DFT results

1. Bi₄FeAl₇O₁₈ (#3): r2SCAN+U compression modulus 116 GPa
2. TaVW6 (P4/mmm): r2SCAN compression modulus 291 GPa